Simulation summary

Calculations on an ordered monolayer of the phosphonic acid C6H7O3P (R-PO(OH)2 → RPO3H* + ½ H2, R = phenyl) on clean Ni(111) (grafting density 3.85 molecules/nm², 2 per simulation cell) with rev-vdW-DF2 (remark: not checked against measurements; uncertain by about 0.2 μB) yield a spin moment change Δms of the FM slab on coating of 0.2 μB per molecule.
Calculations on the reaction Li* + F* + Hdmae(g) → Li vacancy + Li(dmae)(g) + HF(g) (dmae = 2-dimethylaminoethoxide) at a top Li atom (originally bonded to 5 F) on LiF surface with (100) orientation (1.18 nm² slab cell) with rev-vdW-DF2//r²SCAN+rVV10 (remark: r2SCAN+rVV10 missed its lab check on which materials etch) yield an overall reaction energy, normalized per atom removed of 4.16 eV.
With HSE06 on r²SCAN+rVV10 geometries, we obtain for antipolar orthorhombic Pbca HfO2 with a holmium cation fraction of 18.8% and a compensating oxygen-vacancy concentration of 4.69% of O sites (zero external stress, random alloy modelled by one Hf26Ho6O61 SQS) (remark: not checked against measurements; the polar phase is strongly distorted; a more distorted form of the stress-free antipolar phase is lower) an E − E_Pca2_1 of 4.2 meV per formula unit.
With r²SCAN molecular dynamics, we obtain for one impact of a neutral 50 eV Xe atom on monoclinic HfO2(-111) after fluorination to a coverage of 18.3 F/nm² (normal incidence, aim point 0.1 Å from the highest-lying Hf, line–atom distances 0.54 Å (F, 1.8 Å above top) and 0.10 Å (Hf, at top), 0 K slab, depth = distance below the highest host atom, negative when above) (remark: one trajectory, not a mean) a kinetic energy carried by the projectile 1.3 fs into the trajectory of 50.01 eV, a kinetic energy carried by the projectile 8.9 fs into the trajectory of 49.90 eV, a kinetic energy carried by the projectile 16.5 fs into the trajectory of 48.76 eV, a kinetic energy carried by the projectile 24.3 fs into the trajectory of 42.51 eV, a kinetic energy carried by the projectile 33.9 fs into the trajectory of 29.51 eV and a kinetic energy carried by the projectile 44.3 fs into the trajectory of 21.99 eV.
Calculations on the short-circuited Mo(110)/Pca2_1-ZrO2(001)/Mo(110) heterostructure (8 cation planes thick, bcc Mo strained to fit the film, abrupt single-domain model, polarization counted from cubic fluorite, with 1/2 O added for each outermost cation at its top interface, polarized away from the top interface) with PBEsol with a finer k-mesh on r²SCAN+rVV10 geometries (remark: not checked against measurements; includes any change in the interface's reconstruction) yield a formation energy of the O-rich interface from the stoichiometric one, referenced to O2 at 0 K without correction of -3.98 eV per O added.
With rev-vdW-DF2, we obtain for the reaction Ru(dmbd)(CO)3* → Ru(CH3C(CH)C(CH2)CH3)(CO)3* + H* on Ru(10-15) precovered with 11.8 H per nm² (1.69 nm² cell, dmbd: 2,3-dimethylbutadiene) (remark: this method missed its lab check on clean surfaces' barriers; the clean surface was searched harder than the layer; it binds differently on the clean surface) a transition-state energy relative to that on the clean surface, both referenced to the gas phase of 2.28 eV.
With PBE0-D3(BJ)//ωB97X-D3(BJ), we obtain for the gas-phase abstraction Ti(CH3CH(CH3)O)4 + H → Ti(CH3CH(CH3)O)3(CH3C(CH3)O) + H2 (remark: the same calculation in ωB97M-V missed its lab check on activation energies) an enthalpy of activation at 298 K (doublet pathway, from separated reactants) of -6.4 kJ/mol.
With G0W0@ωB97X-D3(BJ)//ωB97X-D3(BJ), we obtain for gaseous Ge(SH)4 (name: tetrakis(sulfanyl)germane) a BE of occupied level 7 (levels counted from the highest, degeneracies grouped) of 13.9 eV, a BE of occupied level 8 (levels counted from the highest, degeneracies grouped) of 15.4 eV and a BE of occupied level 9 (levels counted from the highest, degeneracies grouped) of 17.3 eV.
With r2SCAN, we obtain for an O atom (bonded to 3 In and 1 Ga; 3.38 Å from the defect) at interstitial H (charge -1; as H on metal; nearest metals Ga at 1.6 Å, Ga at 2.9 Å, In at 3.0 Å, Zn at 3.5 Å and Ga at 3.5 Å) in amorphous In-Ga-Zn-O (In:Ga:Zn = 3:2:1) (remark: such values missed their lab check; a learned potential made the glass; usually not the lowest form at this charge) a ¹⁷O quadrupolar coupling constant C_Q of 3.75 MHz and an EFG tensor asymmetry of 0.77.
With PBE0-D3(BJ)//ωB97X-D3(BJ), we obtain for the gas-phase dissociative electron attachment e⁻ + Mg(OH)(Me-amd) → Mg(OH) + Me-amd⁻ (Me-amd: N,N'-dimethylacetamidinato) (remark: not checked against measurements) a thermochemical threshold at 0 K of 2.56 eV.
Calculations on the aqueous oxidation of the Si-Si bond of Si(OH)3-Si(SiH3)(GeH3)2 (a cluster model of SiGe) by HO2⁻ (3 further explicit waters, etchant at 1 mol/L, multistep oxidation) with LC-ωPBE-D3(BJ)/SMD//B3LYP-D4 (remark: this method missed its lab check; the change with temperature is unreliable) yield a log10 of the Eyring rate constant per bond (s⁻¹) at 80 °C and 1 M etchant of 3.9.
Calculations on the bond-breaking step CH3CH2I* → CH3CHI* + hydrogen adatom on iridium (111) with a preadsorbed CH2CHCH2 density of 2.9 nm⁻² (slab cell with a surface area of 1.03 nm²) with RPBE//rev-vdW-DF2 (remark: the layer rearranges into a higher form than its reference, and a lower one may exist; any barrier to entering the layer is left out) yield an apparent activation barrier, referenced to the gas-phase reactant of 2.16 eV.